At the r2SCAN+rVV10 level, Ga₂Te₃ in I4₁md (calculated at 300 K) shows a lattice thermal conductivity κL of an individual 100 nm crystallite along the a axis of 0.98 W/(m·K), a κL ∥ b (within one 100 nm grain) of 0.98 W/(m·K) and a lattice thermal conductivity κL of an individual 100 nm crystallite along the c axis of 0.68 W/(m·K).

At the r2SCAN+U level, In₂VO₅ in Pna2₁ (calculated at 300 K) shows a lattice thermal conductivity κL of an individual 100 nm crystallite along the a axis of 3.3 W/(m·K), a κL ∥ b (within one 100 nm grain) of 2.6 W/(m·K) and a lattice thermal conductivity κL of an individual 100 nm crystallite along the c axis of 4.0 W/(m·K).

At the r2SCAN level, HoBi₂O₄Cl in P4/mmm (calculated at 600 K) shows a lattice thermal conductivity κL of an individual 100 nm crystallite along the a axis of 3.9 W/(m·K), a κL ∥ b (within one 100 nm grain) of 3.9 W/(m·K) and a lattice thermal conductivity κL of an individual 100 nm crystallite along the c axis of 0.59 W/(m·K).

According to r2SCAN, SnMoO₄ in I4₁md (calculated at 300 K) has a lattice thermal conductivity κL of an individual 100 nm crystallite along the a axis of 13 W/(m·K), a κL ∥ b (within one 100 nm grain) of 13 W/(m·K) and a lattice thermal conductivity κL of an individual 100 nm crystallite along the c axis of 16 W/(m·K).